Calculated properties

Crystal & System & Functional & Remark & Result \\
\hline
a-Si$_{3}$N$_{4}$ surface bearing 4.3 NH$_{2}$ groups and 4.3 NH groups per nm² & 1-hexene adsorbed, 1.16 nm² surface unit cell, gas-phase pressure of 10 Pa & transition-state theory on optB88-vdW//r2SCAN+rVV10 & not checked against measurements; one patch of a glass that a learned potential made; the slab has a lower form & log10(equilibrium coverage) of the molecularly adsorbed species at 250 °C, as a fraction of sites and with reactions neglected -5.7 \\
bare W(110) & bis(ethylbenzene)molybdenum adsorbed on a full inhibitor layer of 3-hexyne (bound by hexyne → C6H9* + ½ H2; 3.4 per nm²), less one molecule per cell,, 1.48 nm² cell, gas at 10 Pa & transition-state theory on rev-vdW-DF2//r2SCAN+rVV10 & not checked against measurements; a structure isn't fully relaxed; with estimated vibrations & log10(equilibrium coverage) of the molecularly adsorbed species at 250 °C, as a fraction of sites and with reactions neglected -6.5 \\
α-cristobalite SiO$_{2}$(101) with 4.9 Q³ silanols per nm² & bis(ethylcyclopentadienyl)ruthenium adsorbed on a full inhibitor layer of (dimethylamino)trimethylsilane (bound by SiMe3(NMe2) + H* → SiC3H9* + C2H7N; 2.5 per nm²), less one molecule per cell,, 1.63 nm² surface unit cell, gas-phase pressure of 10 Pa & transition-state theory on HSE06-D3(BJ)//r2SCAN+rVV10 & not checked against measurements; with estimated vibrations & log10(equilibrium coverage) of the molecularly adsorbed species at 250 °C, as a fraction of sites and with reactions neglected -6.7 \\
amorphous HfO2 with 6.7 OH per nm² & dimethylbis(methylcyclopentadienyl)hafnium adsorbed on a full inhibitor layer of aniline (bound by aniline + OH* → C6H6N* + H2O; 4.2 per nm²), 1.19 nm² cell, gas at 10 Pa & transition-state theory on optB88-vdW//r2SCAN+rVV10 & not checked against measurements; crowded by its periodic images; one patch of a glass that a learned potential made; with estimated vibrations & log10(equilibrium coverage) of the molecularly adsorbed species at 250 °C, as a fraction of sites and with reactions neglected -6.1 \\
pristine Ru(0001) & tetrakis(dimethylamido)hafnium adsorbed on a full inhibitor layer of hexafluoroacetylacetone (enol) (bound by Hhfac → C5HO2F6* + ½ H2; 2.5 per nm²), 1.57 nm² surface unit cell, gas-phase pressure of 10 Pa & transition-state theory on r2SCAN+rVV10 & not checked against measurements; with estimated vibrations & log10(equilibrium coverage) of the molecularly adsorbed species at 250 °C, as a fraction of sites and with reactions neglected -7.7 \\
amorphous Al$_{2}$O$_{3}$ with 7.2 OH per 100 Å² of surface & isopropoxodimethylaluminium adsorbed, 1.11 nm² surface unit cell, gas-phase pressure of 10 Pa & transition-state theory on optB88-vdW//r2SCAN+rVV10 & not checked against measurements; includes a surface proton's move; one patch of a glass that a learned potential made; the slab has a lower form & log10(equilibrium coverage) of the molecularly adsorbed species at 250 °C, as a fraction of sites and with reactions neglected 0.0 \\
pristine Cu(111) & bis(cyclopentadienyl)cobalt adsorbed, 0.88 nm² surface unit cell, gas-phase pressure of 10 Pa & transition-state theory on rev-vdW-DF2//r2SCAN+rVV10 & this method missed its lab check on desorption & log10(equilibrium coverage) of the molecularly adsorbed species at 250 °C, as a fraction of sites and with reactions neglected -3.6 \\
clean TiN(100) & tricarbonyl(trimethylenemethane)ruthenium adsorbed on a full inhibitor layer of butylamine (bound by BuNH2 → C4H10N* + ½ H2; 5.6 per nm²), 1.78 nm² surface unit cell, gas-phase pressure of 10 Pa & transition-state theory on optB88-vdW//r2SCAN+rVV10 & not checked against measurements; its electronic state is in doubt; with estimated vibrations & log10(equilibrium coverage) of the molecularly adsorbed species at 250 °C, as a fraction of sites and with reactions neglected -10.6 \\
hydroxylated monoclinic ZrO$_{2}$ ($\bar{1}$11) surface with a bridging OH density of 4.5 nm⁻² & MoCl5 adsorbed on a full inhibitor layer of aniline (bound by aniline + OH* → C6H6N* + H2O; 2.3 per nm²), less one molecule per cell,, 1.33 nm² surface unit cell, gas-phase pressure of 10 Pa & transition-state theory on r2SCAN+rVV10 & not checked against measurements; with estimated vibrations & log10(equilibrium coverage) of the molecularly adsorbed species at 400 °C, as a fraction of sites and with reactions neglected 0.0 \\